Calculated properties

* rhodium aluminide (space group Pm-3m, no. 221), Ar hopping between interstitial positions: RPBE + harmonic transition-state theory on rescaled r2SCAN geometries and vibrations (remark: not checked against measurements; the small cell strains the interstitial, raising its energy; the small cell strains the saddle, raising its energy; a lower path may have been missed; most of the impurity would be trapped at vacancies, so a measured diffusivity would be lower) log10 of the diffusivity in m²/s (100 °C) -9.4, log10 of the diffusivity in m²/s (400 °C) -8.4, log10 of the diffusivity in m²/s (800 °C) -7.9, activation energy of diffusion (Arrhenius slope at 400 °C) 0.17 eV, log10 of the diffusion prefactor D0 in m²/s (400 °C) -7.1
* Ta4N5 (space group I4/m), F migration by the interstitial mechanism, on the way F takes a site of N and pushes that atom out, in the slowest direction, within the (001) plane: r2SCAN + harmonic transition-state theory (remark: not checked against measurements; the barrier for three-dimensional diffusion is at rougher settings; one hop wasn't confirmed by a DFT saddle, so a barrier may be higher; most of the impurity would be trapped at vacancies, so a measured diffusivity would be lower) log10 of the diffusivity in m²/s (100 °C) -55.0, log10 of the diffusivity in m²/s (400 °C) -33.6, log10 of the diffusivity in m²/s (800 °C) -23.6, activation energy of diffusion (Arrhenius slope at 400 °C) 3.56 eV, log10 of the diffusion prefactor D0 in m²/s (400 °C) -7.0
* an extra F atom in amorphous Ti35Si22N43, mean over cells, no tunneling: RPBE + harmonic transition-state theory on rescaled r2SCAN geometries and vibrations (remark: not checked against measurements; the glass itself settled at a site, which makes this unsure; a site's energy may be too low, if the glass itself settled; a most stable site has a host atom moved to another place, and a lower one may have been missed; for H in metallic glasses such barriers are mostly above the measured ones; a learned potential made the glass; may be off by several orders of magnitude) log10 of the diffusivity in m²/s (25 °C) -47.5
* molybdenum monophosphide (space group P-6m2, no. 187), Cl hopping between interstitial positions, on the way Cl takes a site of P and pushes that atom out, in the slowest direction, within the (001) plane: PBEsol + harmonic transition-state theory on rescaled r2SCAN geometries and vibrations (remark: not checked against measurements; the small cell strains the saddle, raising its energy; one saddle of the network is mostly a move of host atoms, with an assumed prefactor; most of the impurity would be trapped at vacancies, so a measured diffusivity would be lower; reaching this path from the most stable site may cost more) log10 of the diffusivity in m²/s (100 °C) -40.1, log10 of the diffusivity in m²/s (400 °C) -24.8, log10 of the diffusivity in m²/s (800 °C) -17.7, activation energy of diffusion (Arrhenius slope at 400 °C) 2.54 eV, log10 of the diffusion prefactor D0 in m²/s (400 °C) -5.8
* platinum (space group Fm-3m, no. 225), Ar hopping between interstitial positions, at rest Ar takes a site of Pt and pushes that atom out: r2SCAN+rVV10 + harmonic transition-state theory on rescaled r2SCAN geometries and vibrations (remark: not checked against measurements; run without spin, though r2SCAN would give the crystal moments; the small cell strains the interstitial, raising its energy; the small cell strains the saddle, raising its energy; the barrier differs much at the rougher settings that chose the path; most of the impurity would be trapped at vacancies, so a measured diffusivity would be lower; reaching this path from the most stable site may cost more) log10 of the diffusivity in m²/s (100 °C) -17.3, log10 of the diffusivity in m²/s (400 °C) -12.9, log10 of the diffusivity in m²/s (800 °C) -10.9, activation energy of diffusion (Arrhenius slope at 400 °C) 0.72 eV, log10 of the diffusion prefactor D0 in m²/s (400 °C) -7.5
* titanium monoaluminide (space group P4/mmm, no. 123), Ar hopping between interstitial positions, in the slowest direction, along [001]: r2SCAN+rVV10 + harmonic transition-state theory on rescaled r2SCAN geometries and vibrations (remark: not checked against measurements; run without spin, though r2SCAN would give the crystal moments; most of the impurity would be trapped at vacancies, so a measured diffusivity would be lower; reaching this path from the most stable site may cost more) log10 of the diffusivity in m²/s (100 °C) -23.5, log10 of the diffusivity in m²/s (400 °C) -15.5, log10 of the diffusivity in m²/s (800 °C) -11.9, activation energy of diffusion (Arrhenius slope at 400 °C) 1.33 eV, log10 of the diffusion prefactor D0 in m²/s (400 °C) -5.6
* MoSi2 (space group I4/mmm), O migration by the interstitial mechanism, in the slowest direction, along [001]: r2SCAN+rVV10 + harmonic transition-state theory on rescaled r2SCAN geometries and vibrations (remark: not checked against measurements) log10 of the diffusivity in m²/s (100 °C) -18.3, log10 of the diffusivity in m²/s (400 °C) -12.9, log10 of the diffusivity in m²/s (800 °C) -10.4, activation energy of diffusion (Arrhenius slope at 400 °C) 0.89 eV, log10 of the diffusion prefactor D0 in m²/s (400 °C) -6.2
* zirconium disilicide (space group Cmcm, no. 63), Ar hopping between interstitial positions, at rest Ar takes a site of Si and pushes that atom out, in the slowest direction, along [010]: r2SCAN + harmonic transition-state theory (remark: not checked against measurements; the small cell strains the saddle, raising its energy; one saddle of the network is mostly a move of host atoms, with an assumed prefactor; most of the impurity would be trapped at vacancies, so a measured diffusivity would be lower; reaching this path from the most stable site may cost more) log10 of the diffusivity in m²/s (100 °C) -57.1, log10 of the diffusivity in m²/s (400 °C) -34.6, log10 of the diffusivity in m²/s (800 °C) -24.2, activation energy of diffusion (Arrhenius slope at 400 °C) 3.74 eV, log10 of the diffusion prefactor D0 in m²/s (400 °C) -6.6
* an extra B atom in amorphous TaN, mean over cells, no tunneling: r2SCAN + harmonic transition-state theory (remark: not checked against measurements; the glass itself settled at a site, which makes this unsure; a most stable site has a host atom moved to another place, and a lower one may have been missed; for H in metallic glasses such barriers are mostly above the measured ones; a learned potential made the glass; may be off by several orders of magnitude) log10 of the diffusivity in m²/s (25 °C) -63.6, log10 of the diffusivity in m²/s (100 °C) -52.1, log10 of the diffusivity in m²/s (400 °C) -31.8
* niobium mononitride (space group P-6m2, no. 187), C hopping between interstitial positions, at rest C takes a site of N and pushes that atom out, in the slowest direction, along [001]: r2SCAN + harmonic transition-state theory (remark: not checked against measurements; most of the impurity would be trapped at vacancies, so a measured diffusivity would be lower) log10 of the diffusivity in m²/s (100 °C) -45.3, log10 of the diffusivity in m²/s (400 °C) -28.3, log10 of the diffusivity in m²/s (800 °C) -20.3, activation energy of diffusion (Arrhenius slope at 400 °C) 2.84 eV, log10 of the diffusion prefactor D0 in m²/s (400 °C) -7.0
* Cu (space group Fm-3m), Br migration by the interstitial mechanism, on the way Br takes a site of Cu and pushes that atom out: r2SCAN + harmonic transition-state theory (remark: not checked against measurements; the small cell strains the interstitial, raising its energy; the small cell strains the saddle, raising its energy; one saddle of the network is mostly a move of host atoms, with an assumed prefactor; one hop wasn't confirmed by a DFT saddle, so a barrier may be higher; most of the impurity would be trapped at vacancies, so a measured diffusivity would be lower) log10 of the diffusivity in m²/s (100 °C) -11.7, log10 of the diffusivity in m²/s (400 °C) -9.9, log10 of the diffusivity in m²/s (800 °C) -9.1, activation energy of diffusion (Arrhenius slope at 400 °C) 0.29 eV, log10 of the diffusion prefactor D0 in m²/s (400 °C) -7.7
* AlMo3 (space group Pm-3n, no. 223), C hopping between interstitial positions: PBEsol + harmonic transition-state theory on rescaled r2SCAN geometries and vibrations (remark: not checked against measurements) log10 of the diffusivity in m²/s (100 °C) -15.0, log10 of the diffusivity in m²/s (400 °C) -11.4, log10 of the diffusivity in m²/s (800 °C) -9.7, activation energy of diffusion (Arrhenius slope at 400 °C) 0.61 eV, log10 of the diffusion prefactor D0 in m²/s (400 °C) -6.9
* an extra C atom in amorphous Ti42C17N41, mean over cells, no tunneling: r2SCAN + harmonic transition-state theory (remark: not checked against measurements; the glass itself settled at a site, which makes this unsure; a most stable site has a host atom moved to another place, and a lower one may have been missed; an unconverged hop may be higher; the glass itself settled at a saddle, which makes this unsure; one hop may have a higher saddle; exchange with the host's own atoms wasn't searched, and may be easier; for H in metallic glasses such barriers are mostly above the measured ones; a learned potential made the glass; may be off by several orders of magnitude) log10 of the diffusivity in m²/s (25 °C) -59.8, log10 of the diffusivity in m²/s (100 °C) -49.1, log10 of the diffusivity in m²/s (400 °C) -30.2
* platinum dialuminide (space group Fm-3m, no. 225), P hopping between interstitial positions, at rest P takes a site of Pt and pushes that atom out: RPBE + harmonic transition-state theory on rescaled r2SCAN geometries and vibrations (remark: not checked against measurements; the lowest interstitial has a host atom off its site, which may take a high barrier to reach; in the undisturbed crystal it would dissolve less, bind to vacancies much more strongly and perhaps move faster; reaching this path from the most stable site may cost more) log10 of the diffusivity in m²/s (100 °C) -31.9, log10 of the diffusivity in m²/s (400 °C) -20.6, log10 of the diffusivity in m²/s (800 °C) -15.4, activation energy of diffusion (Arrhenius slope at 400 °C) 1.88 eV, log10 of the diffusion prefactor D0 in m²/s (400 °C) -6.5
* NbAl3 (space group I4/mmm), He migration by the interstitial mechanism, in the fastest direction, within the (001) plane: r2SCAN+rVV10 + harmonic transition-state theory on rescaled r2SCAN geometries and vibrations (remark: not checked against measurements; one hop wasn't confirmed by a DFT saddle, so a barrier may be higher; most of the impurity would be trapped at vacancies, so a measured diffusivity would be lower) log10 of the diffusivity in m²/s (100 °C) -17.3, log10 of the diffusivity in m²/s (400 °C) -12.1, log10 of the diffusivity in m²/s (800 °C) -9.7, activation energy of diffusion (Arrhenius slope at 400 °C) 0.86 eV, log10 of the diffusion prefactor D0 in m²/s (400 °C) -5.7
* single Br atom inserted into amorphous W2N, mean over cells, no tunneling: PBEsol + harmonic transition-state theory on rescaled r2SCAN geometries and vibrations (remark: not checked against measurements; a site's energy may be too low, if the glass itself settled; the glass itself settled at a saddle, which makes this unsure; a most stable site has a host atom moved to another place, and a lower one may have been missed; an unconverged hop may be higher; leaves out a cell with no converged saddle; for H in metallic glasses such barriers are mostly above the measured ones; a learned potential made the glass; may be off by several orders of magnitude) log10 of the diffusivity in m²/s (25 °C) -79.0, log10 of the diffusivity in m²/s (100 °C) -64.6, log10 of the diffusivity in m²/s (400 °C) -39.2